Calculated properties

HfAl in Cmcm, No. 63, Hf_Al-V_Al pair by RPBE (remark: the same calculation in r2SCAN missed its lab check on diffusion in compounds) => activation energy for migration along [100] 1.26 eV, sum of defect formation energy and migration barrier along a, stoichiometric crystal at 300 °C 4.24 eV, Em along c 0.85 eV, c-axis diffusion activation energy Q, E_f + Em, stoichiometric composition at 300 °C 3.83 eV
Ru, ruthenium-vacancy-assisted migration of ruthenium-site silver, path: the lowest for long-range travel by DFT (PBEsol) => migration energy barrier 2.48 eV
HfC in Fm-3m, No. 225, copper diffusion via vacancies, C-site substitutional–vacancy pair, vacancy also on the C site by HSE06 on r²SCAN geometries (remark: not checked against measurements; a hybrid on so coarse a k-mesh is unreliable in a metal; activation energies built on it missed their lab check) => migration energy for three-dimensional diffusion 3.56 eV
Ti2N in P4_2/mnm, No. 136, aluminum diffusion via vacancies, Ti-site substitutional–vacancy pair, vacancy also on the Ti site by PBEsol on r²SCAN geometries (remark: not checked against measurements; activation energies built on it missed their lab check) => migration energy for three-dimensional diffusion 2.37 eV, peak energy of the highest impurity–vacancy exchange step, measured from the most strongly bound impurity–vacancy pair 0.93 eV
NiAl in Pm-3m, No. 221, rhodium diffusion via vacancies, Al-site substitutional–vacancy pair, vacancy also on the Al site by RPBE on r²SCAN geometries (remark: not checked against measurements; a lower, disordered structure isn't counted; an upper bound; activation energies built on it missed their lab check) => migration energy for three-dimensional diffusion 1.99 eV, peak energy of the highest impurity–vacancy exchange step, measured from the most strongly bound impurity–vacancy pair 0.94 eV
adsorbed Si atom on the mixed Si–Ti termination of C49-type TiSi2(001), unreconstructed surface by RPBE (remark: the same calculation in r2SCAN missed its lab check on pure metals' adatoms; this ideal face wouldn't be stable in equilibrium) => Em (∥ [100]) 0.48 eV, migration barrier along [100] relative to the lowest metastable state on the path 0.02 eV, activation energy for migration across [100] 1.54 eV, migration energy perpendicular to [100] referenced to the lowest metastable state on the path 1.09 eV
Pt, oxygen hopping between interstitial positions, path: the lowest for long-range travel by RPBE => migration energy barrier 1.45 eV
TiAl3 in I4/mmm, No. 139, germanium diffusion via vacancies, Al-site substitutional–vacancy pair, vacancy also on the Al site by DFT (r2SCAN) (remark: not checked against measurements; an upper bound; activation energies built on it missed their lab check) => migration energy in the (001) plane 1.11 eV, upper bound on the migration barrier for three-dimensional diffusion 1.41 eV, peak energy of the highest impurity–vacancy exchange step, measured from the most strongly bound impurity–vacancy pair 0.90 eV
diffusion of the Rh self-interstitial in bulk RhAl by RPBE (remark: the same calculation in r2SCAN missed its lab check) => activation energy for migration 0.48 eV
Ni, nickel vacancy (V_Ni) diffusion, path: a nearest-neighbour hop by RPBE => migration energy barrier 1.06 eV
Ir in Fm-3m, No. 225, iridium vacancy (V_Ir) diffusion, self-diffusion by optB86b-vdW on r²SCAN geometries (remark: not checked against measurements) => migration energy for three-dimensional diffusion 2.56 eV
hcp Co in P6_3/mmc, No. 194, cobalt-vacancy-assisted migration of cobalt-site tantalum, path: the lowest for long-range travel by DFT (PBEsol) => migration energy barrier 1.21 eV